Simulation summary

## reaction Ti(CH3CH(CH3)O)4(NH2)* → Ti(CH3CH(CH3)OH)(CH3CH(CH3)O)3(NH)* on N/Ti-terminated TiN(100)
harmonic transition-state theory on RPBE//rev-vdW-DF2 results
log10(kf/s⁻¹) at 200 °C: -0.8
log10(kf/s⁻¹) at 300 °C: 1.6
log10(kf/s⁻¹) at 400 °C: 3.4
common logarithm of the rate constant of the back reaction in s⁻¹ at 300 °C: 10.9

## MoO(NH)(OH)*-to-MoO(H2O)N* conversion on Mo/N-terminated beta-Mo2N(001)
harmonic transition-state theory on r2SCAN+rVV10//rev-vdW-DF2 results
remark: the same calculation in rev-vdW-DF2 missed its lab check on barriers
log10(kf/s⁻¹) at 200 °C: -3.1
log10(kf/s⁻¹) at 300 °C: -0.2
log10(kf/s⁻¹) at 400 °C: 1.8
common logarithm of the rate constant of the back reaction in s⁻¹ at 300 °C: 8.5

## reaction Rh(acac)(CO)2* → Rh(acac)(CO)* + CO* on Rh(111) precovered with 10.2 Si per nm², 1.57 nm² cell, acac: acetylacetonate
harmonic transition-state theory on rev-vdW-DF2 results
remark: this method missed its lab check on clean surfaces' barriers; may be too fast, as any rise to the separated fragments isn't counted
log10(kf/s⁻¹) at 200 °C: 4.7
log10(kf/s⁻¹) at 300 °C: 6.2
log10(kf/s⁻¹) at 400 °C: 7.2
log10 of the reactive sticking coefficient at 300 °C: 0.0

## the reaction MoH2Cp2* + H* → MoH2(Cp)* + CpH* on Mo(110) precovered with 4.6 H per nm², 1.75 nm² cell
harmonic transition-state theory on rev-vdW-DF2 results
remark: this method missed its lab check on clean surfaces' barriers; the barrier may be too low, as DFT didn't follow the whole path; DFT didn't follow the whole path; may be too fast, as any rise to the separated fragments isn't counted
lg(kf/s⁻¹) at 200 °C, site-normalised, unit coverages: -0.1
lg(kf/s⁻¹) at 300 °C, site-normalised, unit coverages: 2.2
lg(kf/s⁻¹) at 400 °C, site-normalised, unit coverages: 3.8

## reaction Ta((CH3)3CN)* → Ta(CH3C(CH2)(CH3)N)* + H* on N-terminated ε-TaN(10-11)
harmonic transition-state theory on r2SCAN+rVV10//rev-vdW-DF2 results
remark: the same calculation in rev-vdW-DF2 missed its lab check on barriers
log10(kf/s⁻¹) at 200 °C: 10.5
log10(kf/s⁻¹) at 300 °C: 10.9
log10(kf/s⁻¹) at 400 °C: 11.2
log10 of the backward rate constant in site⁻¹ s⁻¹ at 300 °C and unit coverages: 1.3

## reaction Ru(CH2CHCHCH)(PhEt)* → Ru(PhEt)* + CH2CHCHCH* on Ru(10-11), PhEt: ethylbenzene
harmonic transition-state theory on RPBE//rev-vdW-DF2 results
remark: the saddle has no imaginary mode on a rigid slab; the barrier may be too low, as DFT didn't follow the whole path
log10(kf/s⁻¹) at 200 °C: 9.2
log10(kf/s⁻¹) at 300 °C: 9.9
log10(kf/s⁻¹) at 400 °C: 10.4
log10 of the backward rate constant in site⁻¹ s⁻¹ at 300 °C and unit coverages: 2.2

## surface decomposition of CH3CHCH2* to CH3CHCH* + H* on the Al termination of RuAl(100)
harmonic transition-state theory on RPBE//rev-vdW-DF2 results
log10(kf/s⁻¹) at 200 °C: 0.6
log10(kf/s⁻¹) at 300 °C: 2.7
log10(kf/s⁻¹) at 400 °C: 4.2
log10 of the backward rate constant in site⁻¹ s⁻¹ at 300 °C and unit coverages: 2.8
log10 of the reactive sticking coefficient at 300 °C: -12.6

## cyclo[C(CHCH)CCHCHCH]* → cyclo[C(CCH)CCHCHCH]* + H* on Ir(211)
harmonic transition-state theory on rev-vdW-DF2 results
remark: this method missed its lab check on barriers
log10(kf/s⁻¹) at 200 °C: 7.4
log10(kf/s⁻¹) at 300 °C: 8.4
log10(kf/s⁻¹) at 400 °C: 9.2
log10 of the backward rate constant in site⁻¹ s⁻¹ at 300 °C and unit coverages: 4.3

## reaction Ir(EtCp)(cod)* → Ir(cyclo[CH2CH2CHCHCH2CHCHCH])(EtCp)* + H* on Al/Ir-terminated IrAl(110) precovered with 4.5 Al per nm², 1.79 nm² cell, cod: 1,5-cyclooctadiene
harmonic transition-state theory on r2SCAN+rVV10//rev-vdW-DF2 results
remark: the same calculation in rev-vdW-DF2 missed its lab check on clean surfaces' barriers; may be too fast, as any rise to the separated fragments isn't counted
log10(kf/s⁻¹) at 200 °C: 5.5
log10(kf/s⁻¹) at 300 °C: 6.9
log10(kf/s⁻¹) at 400 °C: 7.8
log10 of the reactive sticking coefficient at 300 °C: 0.0

## reaction Si(CH3)2(N(C(CH3)(NCH(CH3)2))(CH(CH3)2))* → iPr-amd* + Si(CH3)2* on Cu(111), iPr-amd: N,N'-diisopropylacetamidinate
harmonic transition-state theory on optB88-vdW//rev-vdW-DF2 results
remark: the same calculation in rev-vdW-DF2 missed its lab check on barriers
log10(kf/s⁻¹) at 200 °C: 5.7
log10(kf/s⁻¹) at 300 °C: 7.0
log10(kf/s⁻¹) at 400 °C: 7.8
log10 of the backward rate constant in site⁻¹ s⁻¹ at 300 °C and unit coverages: 8.0

## NbI_ads + H_ads -> Nb_ads + HI_ads on NbSi2(10-12) (Si-terminated)
harmonic transition-state theory on RPBE//rev-vdW-DF2 results
lg(kf/s⁻¹) at 200 °C, site-normalised, unit coverages: -12.9
lg(kf/s⁻¹) at 300 °C, site-normalised, unit coverages: -8.1
lg(kf/s⁻¹) at 400 °C, site-normalised, unit coverages: -4.8

## dissociation step *CH2CH → *CH2 + *CH on the (100) facet of CoSi terminated by both Co and Si
harmonic transition-state theory on optB88-vdW//rev-vdW-DF2 results
remark: the same calculation in rev-vdW-DF2 missed its lab check on barriers
log10(kf/s⁻¹) at 200 °C: -3.5
log10(kf/s⁻¹) at 300 °C: -0.6
log10(kf/s⁻¹) at 400 °C: 1.5
log10 of the backward rate constant in site⁻¹ s⁻¹ at 300 °C and unit coverages: 4.8

## SiH3Cl* dissociation into SiH2Cl* and H* on the Si-terminated (112) surface of tetragonal MoSi2 with 12.1 preadsorbed O atoms per nm², 1.24 nm² cell
harmonic transition-state theory on r2SCAN+rVV10//rev-vdW-DF2 results
remark: the same calculation in rev-vdW-DF2 missed its lab check on clean surfaces' barriers; the surface itself rearranges; the layer has a lower arrangement that the search missed; may include a further rebuilding of the surface
log10(kf/s⁻¹) at 200 °C: -3.1
log10(kf/s⁻¹) at 300 °C: -0.4
log10(kf/s⁻¹) at 400 °C: 1.6
log10 of the backward rate constant in site⁻¹ s⁻¹ at 300 °C and unit coverages: -2.7

## dissociation of Al(iPr-AMD)(C2H5)2* into Al(C2H5)2* and iPr-AMD* on the Al/Co-terminated CoAl(110) surface, iPr-amd: N,N'-diisopropylacetamidinate
harmonic transition-state theory on rev-vdW-DF2 results
remark: this method missed its lab check on barriers
log10(kf/s⁻¹) at 200 °C: 12.6
log10(kf/s⁻¹) at 300 °C: 12.7
log10(kf/s⁻¹) at 400 °C: 12.8
log10 of the backward rate constant in site⁻¹ s⁻¹ at 300 °C and unit coverages: 8.7
log10 of the reactive sticking coefficient at 300 °C: 0.0

## cyclo[CH(O)CH2CH2CHCHCH]* + O* → cyclo[CCHCH(O)CH2CH2CH]* + OH* on W(110)
harmonic transition-state theory on optB88-vdW//rev-vdW-DF2 results
remark: the same calculation in rev-vdW-DF2 missed its lab check on barriers
lg(kf/s⁻¹) at 200 °C, site-normalised, unit coverages: -2.1
lg(kf/s⁻¹) at 300 °C, site-normalised, unit coverages: 0.6
lg(kf/s⁻¹) at 400 °C, site-normalised, unit coverages: 2.5
log10 of the backward rate constant in site⁻¹ s⁻¹ at 300 °C and unit coverages: 6.6

## cyclo[C(CHCH3)CHCHCHCH]* to cyclo[C(CHCH2)CHCHCHCH]* + H* over Ni-terminated δ-Ni2Si(100) (axes b < a < c)
harmonic transition-state theory on RPBE//rev-vdW-DF2 results
log10(kf/s⁻¹) at 200 °C: 5.1
log10(kf/s⁻¹) at 300 °C: 6.4
log10(kf/s⁻¹) at 400 °C: 7.4
log10 of the backward rate constant in site⁻¹ s⁻¹ at 300 °C and unit coverages: 7.4
log10 of the reactive sticking coefficient at 300 °C: -2.6

## surface reaction NO(ads) → N(ads) + O(ads) on Al-terminated θ-CuAl2(001)
harmonic transition-state theory on RPBE//rev-vdW-DF2 results
remark: the saddle has no imaginary mode on a rigid slab; the surface itself rearranges
log10(kf/s⁻¹) at 200 °C: 10.7
log10(kf/s⁻¹) at 300 °C: 11.1
log10(kf/s⁻¹) at 400 °C: 11.4
log10 of the backward rate constant in site⁻¹ s⁻¹ at 300 °C and unit coverages: -19.3

## surface decomposition of CH2OH* to HCHO* + H* on the Si termination of CoSi2(111)
harmonic transition-state theory on optB88-vdW//rev-vdW-DF2 results
remark: the same calculation in rev-vdW-DF2 missed its lab check on barriers
log10(kf/s⁻¹) at 200 °C: 4.5
log10(kf/s⁻¹) at 300 °C: 5.9
log10(kf/s⁻¹) at 400 °C: 6.8
log10 of the backward rate constant in site⁻¹ s⁻¹ at 300 °C and unit coverages: 2.8

## surface decomposition of CH2NH* to CHNH* + H* on the Si termination of NiSi2(111)
harmonic transition-state theory on rev-vdW-DF2 results
remark: this method missed its lab check on barriers
log10(kf/s⁻¹) at 200 °C: 4.2
log10(kf/s⁻¹) at 300 °C: 5.7
log10(kf/s⁻¹) at 400 °C: 6.7
log10 of the backward rate constant in site⁻¹ s⁻¹ at 300 °C and unit coverages: 8.6
log10 of the reactive sticking coefficient at 300 °C: -0.2

## the reaction CHCHNH* → CHCHN* + H* on Al/Ni-terminated NiAl(110)
harmonic transition-state theory on rev-vdW-DF2 results
remark: this method missed its lab check on barriers
log10(kf/s⁻¹) at 200 °C: 0.6
log10(kf/s⁻¹) at 300 °C: 2.7
log10(kf/s⁻¹) at 400 °C: 4.3
log10 of the backward rate constant in site⁻¹ s⁻¹ at 300 °C and unit coverages: 3.5

## the reaction chain-C6* → CCCCC* + C* on Si-terminated tetragonal WSi2(112), chain-C6: a chain of bare carbon atoms
harmonic transition-state theory on r2SCAN+rVV10//rev-vdW-DF2 results
remark: the same calculation in rev-vdW-DF2 missed its lab check on barriers; the surface itself rearranges; only an estimate, as no saddle converged
log10(kf/s⁻¹) at 200 °C: -7.3
log10(kf/s⁻¹) at 300 °C: -3.6
log10(kf/s⁻¹) at 400 °C: -1.0
log10 of the backward rate constant in site⁻¹ s⁻¹ at 300 °C and unit coverages: 2.3

## reaction Al(CH3CH(CH2)CH3)(CH3CH(CH3)O)* → Al(CH3CH(CH3)O)* + CH3CH(CH2)CH3* on Al-terminated Al3Ti(110)
harmonic transition-state theory on optB88-vdW//rev-vdW-DF2 results
remark: the same calculation in rev-vdW-DF2 missed its lab check on barriers
log10(kf/s⁻¹) at 200 °C: 2.3
log10(kf/s⁻¹) at 300 °C: 4.2
log10(kf/s⁻¹) at 400 °C: 5.5
log10 of the backward rate constant in site⁻¹ s⁻¹ at 300 °C and unit coverages: 11.8

## dissociation of adsorbed CH3CH2C into adsorbed CH3CHC and H on the Ni/Si-terminated NiSi(111) surface
harmonic transition-state theory on RPBE//rev-vdW-DF2 results
log10(kf/s⁻¹) at 200 °C: 4.7
log10(kf/s⁻¹) at 300 °C: 6.1
log10(kf/s⁻¹) at 400 °C: 7.1
log10 of the backward rate constant in site⁻¹ s⁻¹ at 300 °C and unit coverages: 4.3

## Al(N(CH3)2)Cl* and Cl* formation from Al(N(CH3)2)Cl2* on the RhAl(110) surface terminated by aluminum and rhodium
harmonic transition-state theory on r2SCAN+rVV10//rev-vdW-DF2 results
remark: the same calculation in rev-vdW-DF2 missed its lab check on barriers
log10(kf/s⁻¹) at 200 °C: 11.2
log10(kf/s⁻¹) at 300 °C: 11.5
log10(kf/s⁻¹) at 400 °C: 11.7
log10 of the backward rate constant in site⁻¹ s⁻¹ at 300 °C and unit coverages: 9.5
log10 of the reactive sticking coefficient at 300 °C: 0.0

## the reaction Al(C2H5)3* + ScI3* → Al(C2H5)3I* + ScI2* on Al/Sc-terminated Al3Sc(111)
harmonic transition-state theory on optB88-vdW//rev-vdW-DF2 results
remark: the same calculation in rev-vdW-DF2 missed its lab check on barriers
lg(kf/s⁻¹) at 200 °C, site-normalised, unit coverages: -1.0
lg(kf/s⁻¹) at 300 °C, site-normalised, unit coverages: 1.5
lg(kf/s⁻¹) at 400 °C, site-normalised, unit coverages: 3.2
log10 of the backward rate constant in site⁻¹ s⁻¹ at 300 °C and unit coverages: 10.0

## the reaction SiH3Cl* → SiH2Cl* + H* on Si-terminated ZrSi2(021) (axes c < a < b)
harmonic transition-state theory on RPBE//rev-vdW-DF2 results
remark: DFT didn't follow the whole path
log10(kf/s⁻¹) at 200 °C: 8.3
log10(kf/s⁻¹) at 300 °C: 9.0
log10(kf/s⁻¹) at 400 °C: 9.4
log10 of the backward rate constant in site⁻¹ s⁻¹ at 300 °C and unit coverages: 0.2
log10 of the reactive sticking coefficient at 300 °C: -7.6

## surface reaction CHCHCO(ads) + O(ads) → CCHCO(ads) + OH(ads) on Co(0001)
harmonic transition-state theory on r2SCAN+rVV10//rev-vdW-DF2 results
remark: the same calculation in rev-vdW-DF2 missed its lab check on barriers
lg(kf/s⁻¹) at 200 °C, site-normalised, unit coverages: 1.4
lg(kf/s⁻¹) at 300 °C, site-normalised, unit coverages: 3.5
lg(kf/s⁻¹) at 400 °C, site-normalised, unit coverages: 4.9
log10 of the backward rate constant in site⁻¹ s⁻¹ at 300 °C and unit coverages: 6.2

## reaction SiCl2OH* → SiClOH* + Cl* on Ru/Si-terminated CsCl-type RuSi(110)
harmonic transition-state theory on optB88-vdW//rev-vdW-DF2 results
remark: the same calculation in rev-vdW-DF2 missed its lab check on barriers
log10(kf/s⁻¹) at 200 °C: 6.4
log10(kf/s⁻¹) at 300 °C: 7.6
log10(kf/s⁻¹) at 400 °C: 8.4
log10 of the backward rate constant in site⁻¹ s⁻¹ at 300 °C and unit coverages: 10.9

## CH3O* → CH3* + O* on Ni(111)
harmonic transition-state theory on r2SCAN+rVV10//rev-vdW-DF2 results
remark: the same calculation in rev-vdW-DF2 missed its lab check on barriers
log10(kf/s⁻¹) at 200 °C: -2.7
log10(kf/s⁻¹) at 300 °C: 0.0
log10(kf/s⁻¹) at 400 °C: 2.0
log10 of the backward rate constant in site⁻¹ s⁻¹ at 300 °C and unit coverages: -3.1

## reaction Rh(acac)(CO)2* → Rh(acac)(CO)* + CO* on Si-terminated MnP-type RhSi(011) (axes b < a < c), acac: acetylacetonate
harmonic transition-state theory on rev-vdW-DF2 results
remark: this method missed its lab check on barriers; a lower path, on which other bonds change too, may exist
log10(kf/s⁻¹) at 200 °C: 3.3
log10(kf/s⁻¹) at 300 °C: 5.0
log10(kf/s⁻¹) at 400 °C: 6.2
log10 of the backward rate constant in site⁻¹ s⁻¹ at 300 °C and unit coverages: 2.2
log10 of the reactive sticking coefficient at 300 °C: 0.0

## the reaction Al(N(CH3)2)3* + TaF5* → Al(N(CH3)2)3F* + TaF4* on Al-terminated Al3Ta(110)
harmonic transition-state theory on rev-vdW-DF2 results
remark: this method missed its lab check on barriers; the barrier may be too low, as DFT didn't follow the whole path
lg(kf/s⁻¹) at 200 °C, site-normalised, unit coverages: 4.8
lg(kf/s⁻¹) at 300 °C, site-normalised, unit coverages: 6.3
lg(kf/s⁻¹) at 400 °C, site-normalised, unit coverages: 7.3
log10 of the backward rate constant in site⁻¹ s⁻¹ at 300 °C and unit coverages: 6.5

## surface decomposition of CH4* to CH3* + H* on the Si termination of Mo3Si(110)
harmonic transition-state theory on RPBE//rev-vdW-DF2 results
remark: the barrier may be too low, as DFT didn't follow the whole path
log10(kf/s⁻¹) at 200 °C: -2.9
log10(kf/s⁻¹) at 300 °C: -0.8
log10(kf/s⁻¹) at 400 °C: 0.8
log10 of the backward rate constant in site⁻¹ s⁻¹ at 300 °C and unit coverages: 5.0
log10 of the reactive sticking coefficient at 300 °C: -14.0